crystal; space group; case; functional; result
PbGaO(BO3); Pnma, No. 62; T = 300 K; r2SCAN; "phonon thermal conductivity 3.3 W/m·K; isotope-pure lattice thermal conductivity (LTC) 3.3 W/m·K; κL at 100 nm grain size 2.4 W/m·K; phonon thermal diffusivity 1.4 mm²/s; constant-volume heat capacity 2.31 MJ/(m³ K); anharmonic linewidth/frequency (heat-capacity-weighted, %) 2.5"
Mn3O2F4; P4_2/mnm, No. 136; T = 300 K; r²SCAN+U; "κph ∥ a 6.5 W/m·K; lattice contribution to the b-axis thermal conductivity 6.5 W/m·K; lattice thermal conductivity along [001] 11 W/m·K"
CuSb3(PO4)6; R3, No. 146; T = 300 K; r2SCAN; "κph ∥ a 1.9 W/m·K; lattice contribution to the b-axis thermal conductivity 1.9 W/m·K; lattice thermal conductivity along [001] 1.7 W/m·K"
EuFeTeO6; P-31c; at 300 K; r²SCAN+U; "κph ∥ a 5.9 W/m·K; lattice contribution to the b-axis thermal conductivity 5.9 W/m·K; lattice thermal conductivity along [001] 5.6 W/m·K"
Ba7Ti2Ta4O21; R-3m; at 300 K; r2SCAN; "κph ∥ a 3.7 W/m·K; lattice contribution to the b-axis thermal conductivity 3.7 W/m·K; lattice thermal conductivity along [001] 2.7 W/m·K"
Ba4PdTi2O10; Cmce; at 600 K; r2SCAN; "κph ∥ a 1.5 W/m·K; lattice contribution to the b-axis thermal conductivity 0.94 W/m·K; lattice thermal conductivity along [001] 1.3 W/m·K"
Zn3BeTe4; I-42m; at 600 K; r²SCAN+rVV10; "phonon thermal conductivity 7.0 W/m·K; isotope-pure lattice thermal conductivity (LTC) 7.2 W/m·K; κL at 100 nm grain size 3.2 W/m·K; phonon thermal diffusivity 4.6 mm²/s; constant-volume heat capacity 1.53 MJ/(m³ K); anharmonic linewidth/frequency (heat-capacity-weighted, %) 2.3"
FrAs4O6Cl; P6/mmm, No. 191; T = 300 K; r²SCAN+rVV10; "phonon thermal conductivity 3.1 W/m·K; isotope-pure lattice thermal conductivity (LTC) 3.1 W/m·K; κL at 100 nm grain size 2.8 W/m·K; phonon thermal diffusivity 1.8 mm²/s; constant-volume heat capacity 1.71 MJ/(m³ K); anharmonic linewidth/frequency (heat-capacity-weighted, %) 6.6"
Ruddlesden-Popper Sr3Mn2O7; -; T = 600 K; r²SCAN+U; "κph ∥ a 5.0 W/m·K; lattice contribution to the b-axis thermal conductivity 5.0 W/m·K; lattice thermal conductivity along [001] 2.6 W/m·K"
La3SbO4Cl4; Pmm2, No. 25; T = 300 K; r2SCAN; "κph ∥ a 3.2 W/m·K; lattice contribution to the b-axis thermal conductivity 2.2 W/m·K; lattice thermal conductivity along [001] 0.85 W/m·K"
CaGd2O4; Fd-3m, No. 227; T = 600 K; r2SCAN; "phonon thermal conductivity 5.7 W/m·K; isotope-pure lattice thermal conductivity (LTC) 5.7 W/m·K; κL at 100 nm grain size 3.4 W/m·K; phonon thermal diffusivity 2.4 mm²/s; constant-volume heat capacity 2.40 MJ/(m³ K); anharmonic linewidth/frequency (heat-capacity-weighted, %) 4.4"
lithium hexathiohypodiphosphate; P-3m1, No. 164; T = 300 K; r2SCAN; "κph ∥ a 1.7 W/m·K; lattice contribution to the b-axis thermal conductivity 1.7 W/m·K; lattice thermal conductivity along [001] 1.4 W/m·K"
chalcopyrite CuBS2; -; T = 600 K; r2SCAN; "phonon thermal conductivity 5.1 W/m·K; isotope-pure lattice thermal conductivity (LTC) 5.2 W/m·K; κL at 100 nm grain size 3.0 W/m·K; phonon thermal diffusivity 1.9 mm²/s; constant-volume heat capacity 2.75 MJ/(m³ K); anharmonic linewidth/frequency (heat-capacity-weighted, %) 3.4"
KPrTe2; R-3m, No. 166; T = 300 K; r²SCAN+rVV10; "κph ∥ a 3.4 W/m·K; lattice contribution to the b-axis thermal conductivity 3.4 W/m·K; lattice thermal conductivity along [001] 1.8 W/m·K"
CdBeO2; Pna21; at 600 K; r2SCAN; "phonon thermal conductivity 3.8 W/m·K; isotope-pure lattice thermal conductivity (LTC) 3.9 W/m·K; κL at 100 nm grain size 3.0 W/m·K; phonon thermal diffusivity 1.1 mm²/s; constant-volume heat capacity 3.55 MJ/(m³ K); anharmonic linewidth/frequency (heat-capacity-weighted, %) 3.7"
Zn2TiO4; Fd-3m; at 300 K; r2SCAN; "phonon thermal conductivity 9.4 W/m·K; isotope-pure lattice thermal conductivity (LTC) 9.5 W/m·K; κL at 100 nm grain size 5.3 W/m·K; phonon thermal diffusivity 3.1 mm²/s; constant-volume heat capacity 3.04 MJ/(m³ K); anharmonic linewidth/frequency (heat-capacity-weighted, %) 3.3"
In2GaVO6; R3, No. 146; T = 300 K; r²SCAN+U; "phonon thermal conductivity 7.0 W/m·K; isotope-pure lattice thermal conductivity (LTC) 7.0 W/m·K; κL at 100 nm grain size 4.5 W/m·K; phonon thermal diffusivity 2.4 mm²/s; constant-volume heat capacity 2.89 MJ/(m³ K); anharmonic linewidth/frequency (heat-capacity-weighted, %) 2.4"
CuFe2Rh3S8; R3m, No. 160; T = 600 K; r2SCAN; "κph ∥ a 5.0 W/m·K; lattice contribution to the b-axis thermal conductivity 5.0 W/m·K; lattice thermal conductivity along [001] 3.5 W/m·K"
Pr3Si2O8Cl; C2/c, No. 15; T = 600 K; r2SCAN; "κph ∥ a 1.1 W/m·K; lattice contribution to the b-axis thermal conductivity 1.1 W/m·K; lattice thermal conductivity along [001] 1.4 W/m·K"
Ba3ScIrO6; R-3c; at 600 K; r2SCAN; "κph ∥ a 2.5 W/m·K; lattice contribution to the b-axis thermal conductivity 2.5 W/m·K; lattice thermal conductivity along [001] 4.7 W/m·K"
CsLa2CuSe4; Cmcm, No. 63; T = 300 K; r²SCAN+rVV10; "κph ∥ a 2.6 W/m·K; lattice contribution to the b-axis thermal conductivity 1.5 W/m·K; lattice thermal conductivity along [001] 1.7 W/m·K"
NaSr3TaO6; R-3c, No. 167; T = 300 K; r2SCAN; "κph ∥ a 4.0 W/m·K; lattice contribution to the b-axis thermal conductivity 4.0 W/m·K; lattice thermal conductivity along [001] 4.6 W/m·K"
BaGeB2S6; P1, No. 1; T = 600 K; r2SCAN; "phonon thermal conductivity 1.7 W/m·K; isotope-pure lattice thermal conductivity (LTC) 1.7 W/m·K; κL at 100 nm grain size 1.3 W/m·K; phonon thermal diffusivity 0.86 mm²/s; constant-volume heat capacity 1.96 MJ/(m³ K); anharmonic linewidth/frequency (heat-capacity-weighted, %) 2.7"
BeSiAsP; Cc, No. 9; T = 300 K; r2SCAN; "κph ∥ a 75 W/m·K; lattice contribution to the b-axis thermal conductivity 75 W/m·K; lattice thermal conductivity along [001] 80 W/m·K"
iridium(IV) fluoride; Fdd2, No. 43; T = 600 K; r2SCAN; "phonon thermal conductivity 2.1 W/m·K; isotope-pure lattice thermal conductivity (LTC) 2.1 W/m·K; κL at 100 nm grain size 1.7 W/m·K; phonon thermal diffusivity 0.69 mm²/s; constant-volume heat capacity 3.04 MJ/(m³ K); anharmonic linewidth/frequency (heat-capacity-weighted, %) 6.0"
Zr2Ni2InBi; I-42d; at 300 K; r2SCAN; "κph ∥ a 11 W/m·K; lattice contribution to the b-axis thermal conductivity 11 W/m·K; lattice thermal conductivity along [001] 8.5 W/m·K"
ordered In0.5Al0.5N; Pna2_1, No. 33; T = 600 K; r2SCAN; "κph ∥ a 19 W/m·K; lattice contribution to the b-axis thermal conductivity 21 W/m·K; lattice thermal conductivity along [001] 20 W/m·K"
KMnBi; P4/nmm, No. 129; T = 300 K; r²SCAN+rVV10; "κph ∥ a 3.4 W/m·K; lattice contribution to the b-axis thermal conductivity 3.4 W/m·K; lattice thermal conductivity along [001] 1.4 W/m·K"
Na4UO5; I4/m, No. 87; T = 300 K; r2SCAN; "κph ∥ a 4.3 W/m·K; lattice contribution to the b-axis thermal conductivity 4.3 W/m·K; lattice thermal conductivity along [001] 6.8 W/m·K"
ordered MoSe1.5S0.5; P-6m2, No. 187; T = 300 K; r²SCAN+rVV10; "κph ∥ a 60 W/m·K; lattice contribution to the b-axis thermal conductivity 60 W/m·K; lattice thermal conductivity along [001] 1.6 W/m·K"
CaZnCo2F8; Cmmm, No. 65; T = 300 K; r²SCAN+U; "phonon thermal conductivity 4.0 W/m·K; isotope-pure lattice thermal conductivity (LTC) 4.0 W/m·K; κL at 100 nm grain size 3.3 W/m·K; phonon thermal diffusivity 1.4 mm²/s; constant-volume heat capacity 2.84 MJ/(m³ K); anharmonic linewidth/frequency (heat-capacity-weighted, %) 5.3"
Ca3Ce2ZrN6; C2/m, No. 12; T = 300 K; r2SCAN; "κph ∥ a 7.0 W/m·K; lattice contribution to the b-axis thermal conductivity 6.4 W/m·K; lattice thermal conductivity along [001] 5.5 W/m·K"